Calculated properties

| Compound | Method | Work per unit area to separate the interface into two free surfaces [J m-2] | Shortest film–substrate distance [angstrom] | Interface dipole potential [eV] |
|---|---|---|---|---|
| Gd₂O₃(110) on a Rh₂O₃(010) substrate | r2SCAN+rVV10 | 2.04 | 2.06 | -2.31 |